Computed values

rev-vdW-DF2 gives PtRu$_{5}$ in P$\bar{6}$m2 a DOS near E$_{F}$ (about ±0.2 eV) of 0.935 states/eV per atom. SOGGA predicts that δ-SnAu in P6$_{3}$/mmc (+1% axial strain along [11$\bar{2}$0] at fixed cross-section) has a DOS near E$_{F}$ (about ±0.2 eV) of 0.320 states/eV per atom, an average band velocity magnitude at E$_{F}$ of 11.31 10⁵ m/s, a strain energy of 0.674 meV/atom and a σ (uniaxial, tension positive) of 1.100 GPa. AM05 predicts that PbInIr$_{2}$ in P4/mmm has an enthalpy of formation of 0.3 eV atom⁻¹. LDA predicts that Tl3BiS4 in I4/mmm (remark: without LO-TO splitting) has a highest-frequency Γ mode without LO–TO splitting of 206 cm^-1. BEEF-vdW gives AlAgMg$_{2}$Se$_{4}$ in I$\bar{4}$2m a compression modulus of 46 GPa. PET-MAD-S 1.6 (machine-learned potential) predicts that PtFrH in Cmcm (remark: without LO-TO splitting) has a highest-frequency Γ mode without LO–TO splitting of 1647 cm^-1. PBEsol predicts that GaPtCa$_{2}$O$_{6}$ in R$\bar{3}$ (P = 4 GPa) (remark: without LO-TO splitting) has a highest-frequency Γ mode without LO–TO splitting of 747 cm^-1. HSE06 gives ScHf4Ti in Amm2 a polycrystalline longitudinal elastic wave velocity v$_{l}$ of 4.305 km s⁻¹, a shear sound speed (polycrystalline) of 2.539 km s⁻¹ and a Debye temperature from elastic constants of 298.9 K. WC gives W$_{3}$Hf$_{2}$CN$_{4}$ in P3m1 a DOS near E$_{F}$ (about ±0.2 eV) of 0.355 states/eV per atom. HSE06 gives Co$_{3}$Si in P6$_{3}$/mmc a theoretical energy band gap of 0.0 eV. As measured, Co3Si (phase not stated) has a band gap of 0 eV (metallic, no gap). HLE17 gives WC-type RuB a DOS near E$_{F}$ (about ±0.2 eV) of 0.315 states/eV per atom and an average band velocity magnitude at E$_{F}$ of 6.286 10⁵ m/s. HISS gives Zr$_{3}$Ca$_{4}$O$_{10}$ in I4/mmm a V/N of 14 Å^3/atom.